According to r2SCAN+rVV10, monoclinic Bi4PbS7 [No. 8] has a theoretical density of 6.77 g/cm3, an E_hull (compound itself excluded from the hull) of 8 meV/atom and an energy of cohesion of 3.36 eV per atom. In the lab, Bi4PbS7 (cannizzarite (bonchevite)) shows a density of 6.8 g/cm³ (micromethod).